| crystal | symmetry | theory | bulk modulus K [GPa] |
|---|---|---|---|
| AlWZrC | P3̄m1 | MACE-MPA-0 (machine-learned potential) | 137 |
| AuRb₂H | R3̄m | PET-MAD-S 1.6 (machine-learned potential) | 12 |
| ordered KAl₀.₅Ga₀.₅Te₂ | I4̄2m | BEEF-vdW | 19 |
| GaAsO₄ (gallium(III) arsenate) | Cmmm | PET-OMAD-S (machine-learned potential) | 193 |
| HgLi₂Br₂I₂ | P1 | GGA-PBEsol | 12 |
| CdP₂ (cadmium diphosphide) | I4₁22 | r²SCAN | 53 |
| Hf3NbCN3 | I4mm | PET-OMat-S (machine-learned potential) | 250 |
| Mo₂NbTi | Fm3̄m | GGA-PBEsol | 209 |
| ZnNi₄Sc | F4̄3m | SevenNet-0 (machine-learned potential) | 163 |
| Sr4SSe3 | Cmmm | PET-OMat-S (machine-learned potential) | 42 |
| ordered In₀.₅Ga₀.₅PO₄ | C2 | GGA-PBEsol | 14 |
| AlIrHfMg | F4̄3m | PET-MAD-S 1.6 (machine-learned potential) | 140 |
| RuOsP₄ | P2/m | GGA-PBEsol | 219 |
| Ba2CaB2Se6 | C2/m | GGA-PBEsol | 36 |
| ordered SnS₀.₅SeTe₀.₅ | P3m1 | rev-vdW-DF2 | 32 |
| In₂ZnAg | Amm2 | GGA-PBEsol | 63 |
| NiIrV | P6₃/mmc | GGA-PBEsol | 287 |
| ordered AlP₀.₈Sb₀.₂ | I4̄m2 | GFN1-xTB (tight binding) | 71 |
| ordered LiIn₀.₅Al₀.₅Se₂ | I4̄ | HISS | 39 |
| Sn₂TaS₂Se₄ | P3m1 | r2SCAN+rVV10 | 37 |
| ZnIrMg | Imma | PET-OMat-S (machine-learned potential) | 126 |
| Ge₄F₄IBr₃ | Cm | rVV10 | 17 |
| ZnCoEr | Imma | PET-OMat-S (machine-learned potential) | 101 |
| IrSbTe | P2₁3 | PET-OMAD-S (machine-learned potential) | 127 |